Calculated properties

| crystal | space group | case | functional | remark | density of states within about 0.2 eV of the Fermi level [states/eV per atom] |
|---|---|---|---|---|---|
| trigonal ordered Hf1.5Zr0.5Al | #164 | - | v2-sregTM | - | 0.885 |
| tetragonal TiZrGe | #129 | cell parameters taken from TiVGe | DFT (r2SCAN) | doubtful: the average over energy may be far from the value at the Fermi level itself, and can even change the other way | 0.532 |
| rhombohedral Al2B3P4N | #160 | - | r²SCAN+SOC | - | 0.052 |
| Ta3MoW4 | Cmmm | - | OFR2 | - | 0.508 |